## SrTlO6I (P312)
optB88-vdW results
remark: doubtful
hole conductivity effective mass (directional harmonic mean): 4.902 m0

## Br2 Cu1 Fe1 I2 (P1), (001) plane strained biaxially by +2%
PBEsol results
hole conductivity effective mass (directional harmonic mean): 1.325 m0
maximum spin magnetic moment on a single atom: 3.473 μB
strain energy E_s: 0.646 meV per atom
mean biaxial stress (tension positive): 0.153 GPa

## Al1 Na1 Se4 Zn2 (Ama2)
PBEsol results
remark: doubtful
hole conductivity effective mass (directional harmonic mean): 0.675 m0

## SrO2 (C2/c), +1.5% shear strain between [010] and [001]
vdW-DF-cx results
remark: doubtful: the differences between the cells may be largely numerical noise or rounding
hole conductivity effective mass (directional harmonic mean): 1.742 m0